We ran r2SCAN on TlBiO2 (C2/c) and found that its ρ_calc is 8.43 g/cm3 and its E_coh is 3.56 eV/atom.
When Ni₃CdInS₂ (R-3m) is calculated with r2SCAN, the ρ_calc is 6.88 g/cm3, the ΔE vs. competing phases is 18 meV per atom, the E_coh is 3.79 eV/atom and the electronic density of states at the Fermi level N(EF) is 0.40 per eV per atom.
When Cs₂InAlF₆ (Fm-3m) is calculated with r²SCAN+rVV10, the ρ_calc is 4.85 g/cm3, the ΔE vs. competing phases is 28 meV per atom and the E_coh is 4.53 eV/atom.
We ran PBEsol on LiCaCd (Imma) and found that its ρ_calc is 3.65 g/cm3 and its electronic density of states at the Fermi level N(EF) is 0.66 per eV per atom.
When HI (phase not stated) is measured, the density is 3.58 g/cm³ (corrected to 0 K). When HI (P42/n) is calculated with r²SCAN+rVV10, the ρ_calc is 3.81 g/cm3 and the E_coh is 1.88 eV/atom.
Measurements on BiAlO3 (R3c) find a density of 8.201 g/cm³ (perovskite, from unit-cell volume). We ran vdW-DF-cx on rhombohedral BiAlO₃ and found that its ρ_calc is 8.54 g/cm3 and its ΔE vs. competing phases is 1 meV per atom.
When ScCl₂F (Immm) is calculated with r²SCAN+rVV10, the ρ_calc is 2.60 g/cm3, the ΔE vs. competing phases is -1 meV per atom and the E_coh is 5.03 eV/atom.
We ran r²SCAN+rVV10 on La₂RuI (R-3m) and found that its ρ_calc is 6.78 g/cm3, its ΔE vs. competing phases is -8 meV per atom, its E_coh is 5.01 eV/atom and its electronic density of states at the Fermi level N(EF) is 0.52 per eV per atom.
We ran r2SCAN on MoGa₄ (Im-3m) and found that its ρ_calc is 6.26 g/cm3, its E_coh is 3.57 eV/atom and its electronic density of states at the Fermi level N(EF) is 0.042 per eV per atom.
As measured, SnCl2 (Pnma) has a density of 3.95 g/cm³ (orthorhombic, 298 K) and a cohesive energy of 870.6 kJ/mol, or 3.008 eV per atom (atomisation enthalpy at 298 K). We ran r²SCAN+rVV10 on cotunnite-type tin(II) chloride and found that its ρ_calc is 3.64 g/cm3 and its E_coh is 3.22 eV/atom.
When MgCu₂Ga (Fm-3m) is calculated with r2SCAN, the ρ_calc is 6.68 g/cm3, the ΔE vs. competing phases is 75 meV per atom, the E_coh is 3.22 eV/atom and the electronic density of states at the Fermi level N(EF) is 0.20 per eV per atom.
We ran PBEsol on HfReP (P-62m) and found that its ρ_calc is 14.62 g/cm3 and its electronic density of states at the Fermi level N(EF) is 0.50 per eV per atom.
We ran r2SCAN on Ba2NiSi (Pbcm) and found that its ρ_calc is 5.36 g/cm3, its E_coh is 3.61 eV/atom and its electronic density of states at the Fermi level N(EF) is 0.422 per eV per atom.
When LiSc₃C₄ (Immm) is calculated with r2SCAN, the ρ_calc is 3.38 g/cm3, the ΔE vs. competing phases is 13 meV per atom, the E_coh is 5.99 eV/atom and the electronic density of states at the Fermi level N(EF) is 0.44 per eV per atom.
When Sc₂OsB₂ (Immm) is calculated with r2SCAN, the ρ_calc is 7.83 g/cm3, the ΔE vs. competing phases is 85 meV per atom, the E_coh is 6.34 eV/atom and the electronic density of states at the Fermi level N(EF) is 0.49 per eV per atom.
When Cd₂SbI (Pna2₁) is calculated with r²SCAN+rVV10, the ρ_calc is 5.32 g/cm3, the ΔE vs. competing phases is 47 meV per atom and the E_coh is 2.00 eV/atom.